Calculated properties

Crystal, Symmetry, System, Method, Remark, Result
AlN (aluminum nitride), -, "V_Al–Ga_Al, charge -2, spin 1/2, about Cs symmetry, nucleus: N with 3 Al at 1.79 to 1.80 Å, 3.48 Å from the atom with the most spin, mean of 2 alike", DD-PBE0 on HSE06 geometries, -, ¹⁴N isotropic hyperfine coupling constant 2.01 MHz; ¹⁴N anisotropic hyperfine constant b (A∥ = a + 2b) 1.51 MHz; ¹⁴N nuclear quadrupole coupling constant -0.52 MHz; ∫(ρ↑ − ρ↓) dV over the atom's Voronoi cell 0.027 electrons
α-cristobalite SiO2(101) slab bearing 4.9 single silanols (≡Si-OH) per square nanometer of surface, -, "band of the bend of CH bonded to two C and Ru (the 2nd highest in wavenumber of 5 such; one mode per cell) at the reacting site before the step O-Ru(C5H5)* + HCOOH → O-Ru(O2CH)* + CpH (earlier: RuCp2 binds at O-H and loses Cp as CpH), 1.6 nm² cell", rev-vdW-DF2, such values missed their lab check in r2SCAN+rVV10, ω_harm 1223 cm⁻¹
beta-Si3N4, -, "Ge_Si–Ge_Si, net spin 1 μB at charge -1 and 0 μB at charge -2, in a metastable form at charge -1", r²SCAN, it has rearranged away from the named sites; one charge is never the lowest (negative U); such energies were too low in their lab check, "Eem for electron capture at q = -1 (vertical, if radiative) 1.02 eV; Franck-Condon photoionization energy for electron release from charge -2 3.53 eV; Eem for hole capture at q = -2 (vertical, if radiative) 1.45 eV; vertical photoionization energy for hole emission from charge state -1 3.97 eV"
polar orthorhombic (Pca21) ZrO2 with Mg on 6.25% of the cation sites and Nb on 12.5% of the cation sites, -, "stress-free, one quasi-random Zr26Nb4Mg2O64 cell, uniform polarization reversal with oxygen crossing the cation planes, through Pbcm", PBEsol, the same calculation in r2SCAN+rVV10 missed its lab check; real films switch at far lower fields, "intrinsic coercive field for forward switching, from the steepest slope of the energy path 14.2 MV/cm; intrinsic coercive field for backward switching, from the steepest slope of the energy path 15.7 MV/cm"
"silicon (100) (clean p(2×2) buckled-dimer starting surface, added fluorine coverage 13.5 nm⁻²)", -, "one impact of a neutral 75 eV Ar atom, incident along the normal, aimed at a point 0.1 Å from the highest Si atom, on a line that passes 1.30 Å from F 0.8 Å above the top and 1.50 Å from F 0.6 Å above the top, slab at 0 K", PBEsol molecular dynamics, "not checked against measurements; one trajectory, not a mean", largest depth attained by Ar along the inward normal from the uppermost host atom (negative above it) -0.79 Å; maximum recoil energy of any slab atom 44.55 eV
"centrosymmetric orthorhombic Pbcn HfO2 with Sr on 3.12% of the cation sites, O vacancies compensating the dopants on 1.56% of the O sites and uncompensated O vacancies on 1.56% of the O sites", -, "stress-free, one quasi-random Hf31SrO62 cell", r2SCAN+rVV10, -, effective coordination number of Sr 5.8; average bond length of Sr 2.451 Å; effective coordination number of Hf 5.7; average bond length of Hf 2.077 Å; effective coordination number of O 2.9; average bond length of O 2.079 Å
Ti(0001) with a terrace Cl coverage of 3.4 nm⁻², -, "etch step *TiCl2 + *Cl → TiCl3(g) (the Ti is an adatom, and takes Cl from the terrace), 1.19 nm² cell", RPBE//r2SCAN+rVV10, not checked against measurements; its electronic state is in doubt; r2SCAN+rVV10's magnetism here may be an artefact, "energy of reaction to the adsorbed products, desorption energy not included 0.52 eV; reaction energy to the adsorbed product in its lowest form found 0.21 eV"
NH3* + F* → NH2* + HF* on NiSi(010) (axes b < a < c) with mixed Ni/Si termination, -, -, optB88-vdW//rev-vdW-DF2, not checked against measurements, reaction energy for separately adsorbed reactants and products 1.51 eV
amorphous oxide with a metal composition of In:Ga:Zn = 3:1:2, -, "In atom (bonded to 6 O; 3.89 Å from the defect) at an O vacancy holding one H (charge +1; as H on metal; the missing O was bonded to 1 In and 2 Zn; nearest metals Zn at 1.9 Å, Zn at 2.0 Å, In at 2.1 Å, In at 3.3 Å and Ga at 3.4 Å)", r²SCAN, "not checked against measurements; a learned potential made the glass; without the cell's charged background, about 0.2 eV higher per unit of positive charge; with the core hole its sign may differ", initial-state chemical shift of the In 1s binding energy from its mean in the defect-free film 0.26 eV; initial-state indium 1s core-electron binding energy minus that of the same atom without the defect 0.03 eV
bare MgO(100), -, "C atom (in C5HF6O2; bonded to 3 F and C; one of 2 alike) of reacted hexafluoroacetylacetone (enol) (split into C5HF6O2 (on Mg) and H (on O)), coverage 0.71 per nm²", HSE06 ΔSCF on r2SCAN+rVV10 geometries, "not checked against measurements; other products may be lower; less sure, as electrons probably drifted into a level that the hole pulls down", "ΔBE(C 1s) relative to the C bonded to 3 F and C in gaseous hfacH, average of 2 such atoms -1.75 eV"
LiF (lithium fluoride), #225, "(111) surface plane, 16.1 Å slab, relaxed in the 1×1 cell, cut between atomic planes 1.15 Å apart, with Li outermost on one side and F on the other, on the side cut with Li outermost, for the F atom 1.00 Å below the outermost atom", r²SCAN, a lower structure may be missing; may depend on the slab's thickness, outward displacement from the ideal bulk position 0.06 Å; in-plane displacement from the bulk position 0.00 Å; Bader effective charge Q -1.13 e; closest F-Li contact 1.913 Å; magnetic moment on the atom 0.01 μB
SiC, #186, "Ge_Si at a 30° Si-core Shockley partial on the (0001) basal plane, 4H polytype, Burgers vector 1/3⟨1-100⟩, line along ⟨11-20⟩, glide plane (0001), core structure: glide set, with its core atoms paired along the line, one defect per 12.3 Å of line", HSE06 on r2SCAN geometries, the same calculation in r2SCAN missed its lab check in Si, binding energy to the dislocation (positive = attractive) at a Fermi level 0.72 eV above the VBM 0.15 eV; binding energy to the dislocation (positive = attractive) at a Fermi level 2.96 eV above the VBM 0.14 eV
baddeleyite-type HfO2, -, "Sr_Hf–C_O, charge -1, spin 1/2, on the O site with 3 Hf at a mean 2.08 Å, about C1 symmetry, nucleus: O with 3 Hf at 2.06 to 2.09 Å, 2.75 Å from the atom with the most spin", r2SCAN on HSE06 geometries, in a test radical the isotropic part was over 25% off the all-electron value, isotropic ¹⁷O hyperfine constant A_iso -15.8 MHz; ¹⁷O anisotropic HFCC A_aniso (A∥ = A_iso + 2A_aniso) -5.12 MHz
adsorbate-free anatase TiO2(101), -, "ordered monolayer of the carboxylic acid C12H25NO2 (R-COOH → RCOO* + H*, R = 11-aminoundecyl, H* on a surface anion), 5.17 molecules per nm², 2 per cell", r2SCAN+rVV10 on rev-vdW-DF2 geometries, not checked against measurements, SAM formation energy per molecule vs the unfunctionalized surface and gas-phase precursor (negative if exothermic) -2.34 eV
amorphous In-Zn oxide (In:Zn = 1:3), -, "O atom (bonded to 2 In and 2 Zn; 3.45 Å from the defect) at an O vacancy with one H 2.5 Å away (charge -1; as H on metal; the missing O was bonded to 1 In and 3 Zn; the metals nearest to the vacant site are Zn at 1.5 Å, Zn at 1.7 Å, In at 2.1 Å, Zn at 2.1 Å and Zn at 3.1 Å)", r²SCAN, "such values missed their lab check; a learned potential made the glass; it may ionize in a larger cell; metals trap two of the electrons, and in HSE06 such forms are almost never as stable as charge +1", C_Q (e²qQ/h) of ¹⁷O 1.56 MHz; electric field gradient asymmetry parameter 0.61
Mo, #229, "pair of hydrogen interstitials, 108-site supercell, 1.87 Å apart, sharing 2 host neighbours, each H beside 4 Mo", PBEsol on rescaled r2SCAN geometries, not checked against measurements, Eb (positive if bound) -0.104 eV